Simulation summary

| Compound | Case | Theory | Remark | Result |
|---|---|---|---|---|
| Ir substituting for one Si atom at a depth of 0.7 Å in Si/Ti-terminated TiSi(210) | b shortest, a longest axis (b < c < a) | r²SCAN+rVV10 on rescaled rev-vdW-DF2 geometries | the same calculation in rev-vdW-DF2 missed its lab check on pure metals | E_sub (Ir replacing Si, solid Ir and Si as references) 0.42 eV; segregation energy E_seg with respect to the same type of site at a depth of 5.0 Å (negative if this site is favoured) -0.28 eV |
| S in place of one Ti atom 2.2 Å below the TiN(100) surface | S relaxes off the site | RPBE on rescaled rev-vdW-DF2 geometries | the same calculation in rev-vdW-DF2 missed its lab check on pure metals; run without spin, though it may be magnetic; metastable, as the impurity lies over 1 eV lower away from the site | formation energy of substitutional S on the Ti site relative to H2S(g) − H2(g) and Ti(s) 7.77 eV; segregation energy E_seg with respect to the same type of site at a depth of 4.2 Å (negative if this site is favoured) 0.08 eV |